First-principles data

Formula & Case & Functional & Remark & Result \\
\hline
InGaZnO$_4$ quenched into the amorphous state at 270 K ps⁻¹ & O atom (bonded to 2 In, 1 Ga and 1 Zn; to 2 In and 1 Ga without the defect; 3.47 Å from the defect) at interstitial H (charge -1; as a hydroxyl; nearest metals Zn at 2.4 Å, Ga at 2.4 Å, Ga at 2.8 Å, Ga at 3.4 Å and Ga at 3.6 Å) & r2SCAN & such values missed their lab check; a learned potential made the glass; metals trap two of the electrons, and in HSE06 such forms are almost never as stable as charge +1; includes a lasting rearrangement of the glass & nuclear quadrupole coupling constant C_Q of ¹⁷O 4.17 MHz; η (EFG) 0.57 \\
bare Cu(111) surface & ordered monolayer of the carboxylic acid C7HF5O2 (R-COOH → RCOO* + ½ H2, R = pentafluorophenyl) & rev-vdW-DF2 & this kind of calculation missed its lab check & energetically most favorable coverage on a per-molecule basis (out of 2.6, 3.04 and 3.64) 3.64 molecules/nm² \\
ABC-type thermal ALD of Ru on Ru(0001) (A = Ru(CO)$_5$, B = O$_2$, C = H$_2$) & doses: 10 Pa for 2 s then 100 Pa for 10 s then 100 Pa for 10 s, with 5 s purges & a mean-field microkinetic model on rev-vdW-DF2 (worse than guessing on published processes) & this model missed its lab check; the model has no sink for the precursor's carbon, so any that stays limits growth; unlimited, CVD-like growth from an endless supply of gas, with solid C favoured & net areal density of Ru atoms added per cycle at 300 °C 130000 atoms/nm²; net areal density of Ru atoms added per cycle at 400 °C 130000 atoms/nm² \\
interstitial O in amorphous In-Ga-Zn oxide (In:Ga:Zn = 3:1:1) & at a site where it rests at charge 0 as a peroxide ion, with O bonded to Ga at 1.95 Å, Zn at 2.14 Å, In at 2.30 Å, and O bonded to Zn at 2.09 Å, In at 2.26 Å, In at 2.43 Å & HSE06 (relaxed in HSE06) & a learned potential made the glass; not checked against measurements, and a related check on crystals missed; one site in one model; includes a lasting rearrangement of the glass & U_eff -0.84 eV \\